Simulation summary

| Compound | Symmetry | Case | Method | Remark | Result | measured |
|---|---|---|---|---|---|---|
| Ge1 La1 Zr1 | P4/nmm, #129 | neutral zirconium on the lanthanum site, 24-atom supercell, elemental reference states | HSE06 | doubtful: it includes the strain energy of another functional's geometry | E_f 0.59 eV | - |
| Cd1 S4 Se1 Zn4 | I-4m2, #119 | - | GGA-PBEsol | - | conduction-band effective mass 0.14 m_0 | - |
| Cd4 Se1 Te4 Zn1 | I-4m2, #119 | neutral tellurium on the cadmium site (next to 2 Se and 2 Te), 30-atom simulation cell | GGA-PBEsol | doubtful: the moment doesn't fit the electron count, so bands are partly filled on this k-mesh | net μ_spin per cell 1.455 Bohr magnetons; maximum local spin moment 0.450 Bohr magnetons | - |
| Al3 Rh1 Sc3 Sn2 | - | (10-10) thin film, with a thickness of about 12 Å, orientation given in the ordered crystal's own axes | r²SCAN | - | D(E) averaged from about 0.2 eV below to about 0.2 eV above E_F 0.470 states/eV per atom | - |
| Bi1 La3 N1 P1 | P21/m, #11 | - | r²SCAN | - | length of lattice vector a 9.105 Å; cell length b 4.379 Å; lattice constant c 9.714 Å; volumetric mass density 5.923 g/cm^3; average nearest-neighbour interatomic distance 2.639 Å; conventional unit cell angle β 103.8 ° | - |
| Ti2CuAl3 | P63/mmc | (10-10) surface, 4.4 Å film | r2SCAN+D3(BJ) | - | vacuum work function 4.14 eV | - |
| Pd1 Ru1 Zr4 | P4/mmm, #123 | neutral missing zirconium atom (13-fold site), 24-atom simulation cell | MS2 | - | D(E) averaged from about 0.4 eV below to about 0.4 eV above E_F 0.986 states/eV per atom | - |
| LaTaO4 | Cmc21 | C substituting for O (site 1 of 4), 6.25% C | GGA-PBEsol | doubtful | computed widest gap in the density of states around E_F 1.101 eV | - |
| (11-20)-oriented NiAs-type magnesium telluride surface | - | film thickness 8.4 Å | HSE06 | - | electron affinity χ 3.73 eV | - |
| Cl5 F1 Rb2 Re1 | I4mm, #107 | - | HSE06 | - | length of lattice vector a 7.164 Å; lattice constant c 10.03 Å | - |
| Ga3 Mg1 Ni4 | R-3m, #166 | silicon on the gallium site (8-fold site), 1/12 substitution | GGA-PBEsol | - | substitutional energy -0.39 eV | - |
| (001)-oriented Cu1 Ni2 surface | C2/c, #15 | film thickness 10.1 Å | EAM (force field) | - | specific surface energy 1.63 J m⁻² | - |
| As4 Bi1 La5 | I4/mmm, #139 | neutral missing lanthanum atom (next to 5 As and 1 Bi), 30-atom supercell, elemental reference states | LDA | doubtful: it includes the strain energy of another functional's geometry | E_f 6.01 eV | - |
| Co1 Ge8 Ni1 Pd2 | C2, #5 | - | r²SCAN | - | volume per atom 15.9 Å³/atom | - |
| C5 Ti3 V1 W1 | R3m, #160 | boron on the carbon site (site 4 of 5), 1/20 substitution | N12 | doubtful: it includes the strain energy of another functional's geometry | substitutional energy -0.65 eV | - |
| In1 Na2 S4 Tl1 | P2/m, #10 | - | LDA | - | computed widest gap in the density of states around E_F 0.603 eV; computed ε(lowest unoccupied) − ε(highest occupied) 0.603 eV | - |
| Mg3 Pd2 Pt1 Y3 | P31m, #157 | neutral magnesium on the palladium site, 54-atom simulation cell | HSE06 | - | D(E) averaged from about 0.4 eV below to about 0.4 eV above E_F 0.601 states/eV per atom | - |
| Ru2 W1 | C2/c, #15 | hafnium on the tungsten site, 1/16 substitution | optB88-vdW | - | D(E) averaged from about 0.4 eV below to about 0.4 eV above E_F 0.809 states/eV per atom | - |
| Cl6 K1 Ni1 Rh1 | P312, #149 | - | HSE06 | - | computed widest gap in the density of states around E_F 3.643 eV; computed ε(lowest unoccupied) − ε(highest occupied) 3.643 eV; maximum local spin moment 1.641 Bohr magnetons | - |
| hexagonal delafossite ScCuO2 | - | chromium on the scandium site, 25% Cr doping | TASK | - | computed widest gap in the density of states around E_F 1.464 eV; computed ε(lowest unoccupied) − ε(highest occupied) 1.464 eV | undoped ScCuO2 (phase not stated): optical gap 3.3 eV |
| Co1 Mn1 Ni6 | C2/m, #12 | - | r²SCAN | - | length of lattice vector a 7.812 Å; cell length b 3.540 Å; lattice constant c 7.085 Å | - |
| Ba3PbCa4Te8 | I4/mmm | - | WC | doubtful: it includes the strain energy of another functional's geometry | mixing enthalpy with respect to P4/mmm BaCaTe2 and P4/mmm PbCaTe2 6.183 meV/atom | - |
| Ga1 Pt3 | - | (101) thin film, approx. thickness 9 Å, Ni instead of the outermost Pt | r²SCAN | - | total magnetic moment per atom 0.26 μ_B/atom | - |
| Br1 Cl2 O1 Ta1 | C2/m, #12 | sulfur on the chlorine site (2-fold site), 1/12 substitution | r2SCAN+rVV10 | - | net μ_spin per cell 1 Bohr magnetons; maximum local spin moment 0.709 Bohr magnetons | - |
| (100)-oriented Ac1 Na1 Pb2 S4 surface | I4/mmm, #139 | film thickness 5.9 Å | HSEsol | - | VBM depth below vacuum 4.84 eV | - |
| (100)-oriented Ga3 N1 P1 Sb1 surface | Imm2, #44 | film thickness 7.3 Å | PET-MAD-S 1.6 (machine-learned potential) | - | specific surface energy 0.47 J m⁻² | - |
| MgCdZn2O4 | I-4m2 | (100) surface, 6.6 Å film | HSE06 | - | electron affinity χ 3.24 eV | - |
| CaMg2AsSb | P3m1 | (11-20) surface, 11.2 Å film | MS-PBEl | - | electron affinity χ 3.01 eV | - |
| Zr4S2Se5Te | P3m1 | - | r2SCAN+D3(BJ) | - | D(E) averaged from about 0.4 eV below to about 0.4 eV above E_F 0.217 states/eV per atom | - |
| Mg1 Pb2 Se4 Sn1 | P-1, #2 | bromine on the selenium site (next to 1 Mg, 3 Pb and 2 Sn), 1/16 substitution | r²SCAN | - | substitutional energy 0.38 eV | - |
| Mo1 O6 W1 | P4mm, #99 | neutral missing molybdenum atom, 32-atom simulation cell | HSEsol | doubtful: the cell's symmetry or starting geometry may have kept it from a lower structure | computed widest gap in the density of states around E_F 0.980 eV; computed ε(lowest unoccupied) − ε(highest occupied) 0.158 eV | - |
| (11-20)-oriented Cd2 Mg2 S3 Te1 surface | R3m, #160 | film thickness 6.3 Å | HSE06 | - | computed min. direct gap 2.762 eV | - |